Calculated properties

Q: What does PBEsol give for Pt$_6$Li$_6$Zn$_2$SnGe [Fmm2] (remark: doubtful: it includes the strain energy of another functional's geometry)?
A: The energy relative to the composition-weighted average of Pt$_3$Li$_3$ZnSn and Pt$_3$Li$_3$ZnGe in their Pmm2 forms is 0.439 meV per atom.